β-Ga2O3, O_i-Sn_Ga associate, charge 0, spin 1/2, on the Ga site with 6 O at a mean 2.00 Å, about C1 symmetry, nucleus: Ga with 6 O at 1.93 to 2.10 Å, 2.77 Å from the atom with the most spin by DD-PBE0 on HSE06 geometries (remark: this charge is never the stable one; the isotropic part lacks core polarization) -> isotropic ⁶⁹Ga hyperfine coupling a -16.5 MHz, axial ⁶⁹Ga hyperfine coupling b (A∥ = a + 2b) -0.37 MHz
Ni in Fm-3m, No. 225, freestanding 1.21 nm (100) film, thickness of 7 atomic planes by RPBE on rescaled PBEsol geometries -> largest atomic magnetic moment 0.74 μB, lowest atomic magnetic moment (negative if opposed to the largest) 0.64 μB, net sum of the atomic magnetic moments (per 7-atom cell) 4.80 μB
(101)-oriented alpha-cristobalite SiO2 with 4.9 Q3 Si-OH surface sites per nm², band of the O-H stretch of hydrogen-bonded OH bonded to Si (the lower in wavenumber of 2 such; one mode per cell) at the reacting site after the step Si-O-H* + HfCl4 → Si-O-HfCl3* + HCl (earlier: SiCl4 binds at O-H and loses Cl as HCl, then H2O replaces the grafted group's Cl with OH, releasing HCl (three times)), cell area 1.6 nm² by rev-vdW-DF2 (remark: the product may have lower forms) -> mean length of the stretching bonds 0.996 Å
wurtzite AlN co-doped with Mg (8.33% of cation sites) and Zr (8.33% of cation sites), (0001) thin film, +2% epitaxial strain, one Al40Mg4Zr4N48 SQS supercell, lowest unconstrained path found for ferroelectric switching of 48 f.u. by DFT-LDA (remark: not checked against measurements) -> switching barrier 70.0 meV per formula unit
fluorinated (001) surface of monoclinic HfO2 with a bridging F coverage of 7.6 nm⁻², F atom (bonded to 2 Hf of the surface) of reacted NF3 (split into NO (with O from the slab, with no bond to the surface) and 3 × F (on Hf)), surface concentration Γ = 0.95 nm⁻² by PBEsol ΔSCF on r2SCAN+rVV10 geometries (remark: its lab check passed, but had no case like this; one of several forms of this termination; the surface is metastable, as it has a lower form; other products may be lower) -> core-level F 1s binding energy (from the vacuum level of the adsorbate-free surface, calibrated to one measured line) 691.90 eV
reaction 18/5 CuAl(s) + Al(C2H5)3(g) → 2/5 Cu9Al4(s) + 3/4 Al4C3(s) + 15/4 CH4(g) by r2SCAN+rVV10//rev-vdW-DF2 (remark: this method missed its lab check, putting depositions too far uphill) -> electronic reaction energy -2.96 eV, reaction free energy with each gas at 1 bar (200 °C) -4.48 eV, reaction free energy with each gas at 1 bar (300 °C) -4.74 eV, reaction free energy with each gas at 1 bar (400 °C) -5.01 eV
Al(CH3)3 adsorbate on the Al termination of θ-CuAl2(001) with an existing iodine adlayer of 6.8 atoms nm⁻², surface cell area 1.46 nm² by rev-vdW-DF2 (remark: this method missed its lab check on clean surfaces; the surface itself rearranges) -> adsorption energy (negative if bound) -0.49 eV
Mg-doped wurtzite ZnS with Mg on 33.3% of cation sites, 0 GPa, one Zn32Mg16S48 quasirandom supercell, spatially uniform +P to −P switching through P6_3/mmc by r2SCAN+rVV10 (remark: this method missed its lab check; real films switch at far lower fields) -> intrinsic coercive field from the path's steepest slope (forward) 31.1 MV/cm, intrinsic coercive field from the path's steepest slope (backward) 31.0 MV/cm
gaseous HfBr, name: hafnium monobromide by binary-encounter-Bethe (BEB) theory on G0W0 levels//ωB97X-D3(BJ) (remark: not checked against measurements) -> peak total electron-impact ionization cross section 11.1 Å², electron energy at the peak of the ionization cross section 51 eV
the reaction Ru(EtCp)(dmpd)* → Ru(CH3C(CH2)CHC(CH2)CH2)(EtCp)* + H* on Ru(10-15) precovered with 5.9 CO per nm², 1.69 nm² cell, dmpd: 2,4-dimethylpentadienyl by optB88-vdW//rev-vdW-DF2 (remark: the same calculation in rev-vdW-DF2 missed its lab check on clean surfaces' barriers) -> activation barrier from the adsorbed reactant 0.74 eV
the aqueous cleavage of the Si-N bond of SiCl(OH)2-NHSiH3 (a cluster model of nitride with leftover Cl) by H2F3⁻, 3 further explicit waters, etchant at 1 mol/L, associative path by B3LYP-D4/C-PCM (remark: this method missed its lab check; ωB97M-V's Si-N barriers are far below those from measured etch rates) -> Gibbs energy rise at 25 °C (between the two points that set ωB97M-V's barrier) 41.9 kJ/mol
rupture of the Si–N bond of Si(CH3)(NH2)2-NHSiH3 (a molecular model of SiCN) in water on attack by HO2⁻ (whose O–O linkage stays intact), 3 added explicit waters, c(etchant) = 1 mol/L, along the associative path by LC-ωPBE-D3(BJ)/SMD//B3LYP-D4 (remark: this method missed its lab check; the change with temperature is unreliable; ωB97M-V's Si-N barriers are far below those from measured etch rates) -> log10 of the Eyring rate per bond in s⁻¹ (80 °C, 1 mol/L of etchant) 1.5
the reaction HI* → H* + I* on Al/Ni-terminated NiAl(110) precovered with 7.5 I per nm², 0.94 nm² cell by RPBE//rev-vdW-DF2 (remark: the layer rearranges into a higher form than its reference, and a lower one may exist; the barrier may be too high, as the path starts above the reactants' lowest state) -> reverse activation barrier from the separately adsorbed products 0.72 eV
Si0.5Ge0.5(100)-(2×1), with one H on each dimer atom, etch step (*Ge)2(*SiH)Ge• + CH3F(g) → (*Ge)2(*SiH)GeF + CH3(g) (the dangling bond taking F from CH3F), 1.22 nm² cell by HSE06-D3(BJ)//r2SCAN+rVV10 with a CCSD(T) cluster correction (remark: not checked against measurements; one random arrangement of the alloy) -> adsorption energy before reaction (negative if bound) -0.20 eV, reaction energy (from the separated reactants to the separated products) 0.02 eV, reaction energy (from the separated reactants to the adsorbed products, before desorption) -0.12 eV, desorption energy of the gaseous product 0.14 eV
amorphous indium-zinc oxide (1:2 In:Zn), Zn atom (bonded to 4 O; 2.77 Å from the defect) at interstitial H (charge -1; as a hydroxyl; nearest metals Zn at 2.5 Å, Zn at 2.6 Å, Zn at 2.7 Å, Zn at 2.8 Å and Zn at 2.9 Å) by HSE06 on r2SCAN geometries (remark: such values missed their lab check; a learned potential made the glass; it may ionize in a larger cell; metals trap two of the electrons, and in HSE06 such forms are almost never as stable as charge +1; includes a lasting rearrangement of the glass) -> quadrupole coupling C_Q of ⁶⁷Zn 15.0 MHz
SiO2 film on (1-100)-oriented 4H-SiC, C atom (bonded to 1 H at 1.09 Å and 3 Si at 1.88 Å; bonded to the added H; 4.0 Å into the 4H-SiC from the interface) at interstitial H (charge +1; 2.9 Å into the 4H-SiC from the interface) in a stack by PBEsol ΔSCF on HSE06 geometries (remark: atoms' shifts narrowly missed their lab check; one small model of the interface) -> core-level C 1s binding-energy shift (relative to the same atom without the defect) 0.77 eV, initial-state part of the C 1s shift (relative to the same atom without the defect) 0.72 eV, final-state (screening) part of the C 1s shift (relative to the same atom without the defect) 0.05 eV
amorphous GeSe with one added Mo atom, charge state +4, E_F at midgap, averaged over the lowest-energy site of each cell by DD-PBE0 on r2SCAN geometries (remark: not checked against measurements; a learned potential made the glass; charge or spin leaves the guest in some cells) -> solution energy (against a free Mo atom) -4.05 eV
gas-phase protolysis MoH2Cp2 + CH3CH(CH3)OH → MoH(CH3CH(CH3)O)Cp2 + H2 by r2SCAN-D4//ωB97X-D3(BJ) (remark: the same calculation in ωB97M-V missed its lab check on activation energies) -> activation enthalpy at 298 K (from separated reactants, singlet path) 200.1 kJ/mol
hydroxylated wurtzite ZnO(10-10), with 3.0 terminal OH, 3.0 bridging OH and 3.0 H2O per nm², etch step *Zn + *OH + HF(g) → *Zn-F + H2O(g) (HF turning OH into H2O), 1.34 nm² cell by RPBE//r2SCAN+rVV10 (remark: not checked against measurements) -> activation barrier (from the adsorbed state) 0.29 eV, transition-state energy (relative to the separated reactants) -0.26 eV, reverse barrier (from the adsorbed products) 0.42 eV, overall barrier (largest rise from any state to a later one, desorption included) 0.29 eV
GaN, N_i-B_Ga associate, charge +1, Cs symmetry, local vibrational mode: the 5th highest of 8, in a phonon gap by r2SCAN meta-GGA (remark: its lab check passed, but had no case like this) -> isotope shift of the harmonic wavenumber (¹⁵N in place of ¹⁴N at the defect's N) -2.8 cm-1, isotope shift of the harmonic wavenumber (¹⁰B in place of ¹¹B at the defect's B) 1.4 cm-1
clean W(110), band of the rock of CH3 bonded to Si (mixed with the rock of CH3 bonded to Si and W; the higher in wavenumber of 2 such; one mode per cell) at the reacting site after the step SiMe3(NMe2) → SiMe3* + NMe2*, cell area 1.1 nm² by DFT (PBEsol) (remark: such values missed their lab check in r2SCAN+rVV10; the product may have lower forms) -> harmonic wavenumber 786 cm-1
Al substituting on the Si site at the (211) twin interface in C11b-type MoSi2, Si substitutional site, 2.0 Å off the boundary plane, 1 solute/0.85 nm² by r2SCAN meta-GGA (remark: not checked against measurements) -> segregation energy from a substitutional site in bulk MoSi2 (negative if bound) 0.03 eV
reaction Cu(dmap)2* → Cu(dmap)* + dmap* on Al/Cu-terminated η2-CuAl(001) (axes b < c < a), dmap: 1-dimethylamino-2-propoxide by RPBE//rev-vdW-DF2 (remark: the saddle has no imaginary mode on a rigid slab; it probably has a faster way to split) -> activation barrier from the adsorbed reactant 0.03 eV, energy of the transition state relative to the gas-phase reactant -2.69 eV
2H-MoS2 (P63/mmc) with N on 1.56% of the S sites (5.8×10²⁰ cm⁻³), bulk layered crystal, periodic array of neutral dopants, at the undoped r2SCAN+rVV10 lattice, no spin-orbit coupling by TASK on r2SCAN+rVV10 geometries (remark: the same calculation in HSE06 missed its lab check; the band edge that is followed isn't the host's outermost in this method) -> calculated change in the band gap on doping (between the host-like band edges) -0.099 eV